First-principles data

DFT-LDA predicts that Al9Nb2Ta [C2/m, No. 12] has a density of states within about 0.4 eV of the Fermi level of 0.180 states/eV per atom.

TASK predicts that ZnAgAu6Sr2 [C2/m, No. 12] has a density of states within about 0.4 eV of the Fermi level of 0.317 states/eV per atom.

MGGAC predicts that Ni_Co (16-fold site) in Co5Hf [F-43m, No. 216] (1 in every 20 substituted) has a density of states within about 0.4 eV of the Fermi level of 0.901 states/eV per atom, a spin polarisation near the Fermi level of -57.15 %, a net spin moment of the cell of 29.08 μB and a largest spin moment on one atom of 1.878 μB.

optB86b-vdW gives Cd_In (12-fold site) in In4Rh2Sc3 [P-6, No. 174] (1 in every 12 substituted) a density of states within about 0.4 eV of the Fermi level of 0.577 states/eV per atom.